Calculations on As on Si's site next to a vacancy of Si in 4H-SiC (space group P63mc) with DFT-r2SCAN (remark: As_Si–v_Si can rearrange into a lower defect; v_Si(-4) may not be converged; v_Si can rearrange into a lower defect) yield a complex binding energy ((As(Si)–V(Si))^{3-} formed from As(Si)^{+} + V(Si)^{4-}, isolated defects minus complex) of 1.82 eV.
Calculations on C on O's site next to Si on Al's site in alpha-Al2O3 (space group R-3c) with DFT-HSE06 (remark: some electrons of Si_Al(-3) may be the host's own) yield a complex binding energy (Fermi level at the conduction band minimum, isolated defects minus complex) of 0.47 eV.
With DFT-r2SCAN, we obtain for the Be(Al)–C(N) pair in AlN (remark: Be_Al–C_N(+4) may not be converged; C_N(+4) may not be converged) a complex binding energy ((Be(Al)–C(N))^{4+} formed from Be(Al)^{0} + C(N)^{4+}, isolated defects minus complex) of 3.57 eV.
With PBE0, we obtain for the As(Si)–O(i) pair in α-quartz SiO2 (remark: the host may rearrange around As_Si–O_i(-3); As_Si–O_i(-3) may not be converged) a complex binding energy ((As(Si)–O(i))^{3-} formed from As(Si)^{-} + O(i)^{2-}, isolated defects minus complex) of -0.95 eV.